DFT results

Compound  Case  Theory  Remark  Core-level O 1s binding energy (from the vacuum level of the adsorbate-free surface, calibrated to one measured line) [eV]  Core-level O 1s binding-energy shift (relative to the substrate's own line) [eV]  Initial-state part of the O 1s shift (relative to the substrate's own line) [eV]  Final-state (screening) part of the O 1s shift (relative to the substrate's own line) [eV]
(101) face of alpha-cristobalite SiO2 carrying 4.9 hydroxyls per square nanometre as single silanols  surface O atom (bonded to H and Si, and to Zr of the adsorbate; level with the adsorbate-free surface's top heavy atom) beside the adsorbed product of the step O-Zr(NMe2)3* + H2O → O-Zr(NMe2)2(OH)* + HNMe2 (earlier: Zr(NMe2)4 binds at O-H and loses NMe2 as HNMe2), coverage 0.61 per nm²  r2SCAN ΔSCF on r2SCAN+rVV10 geometries  its lab check passed, but had no case like this; the product may have lower forms  539.27  1.30  1.10  0.20